DFT results

PBE run on NbVCN in Pmm2 finished: DOS within ~0.2 eV of EF = 0.713 states/eV per atom, avg. Fermi velocity vF = 2.725 10⁵ m/s
LDA run on Ge2 In1 Sb1 Te5 in R3m (remark: doubtful) finished: DOS within ~0.2 eV of EF = 0.245 states/eV per atom
LDA run on O1 P2 Se2 in P4/nmm, same cell size and shape as As2OSe2 (remark: doubtful) finished: DOS within ~0.2 eV of EF = 0.092 states/eV per atom
WC run on C2 Co3 Mg2 Pt3 in P-4m2 finished: DOS within ~0.2 eV of EF = 0.677 states/eV per atom, spin polarization near EF = -25.14 %, max. atomic spin moment ms = 1.249 Bohr magnetons